First-principles data

## intermetallic ZrCuIn2 (P4/mmm, No. 123), on the lattice of ZrAgIn2
TM results
theoretical band gap: 0.0 eV

## molybdenum tungsten iron silicide (MoWFe6Si4) (I4/mmm, No. 139)
DFT-PBEsol results
cell volume per atom: 11 Å3/atom